SrPdZnGe2 (I-4m2); r²SCAN; density of states within about 0.4 eV of the Fermi level 0.318 states/eV per atom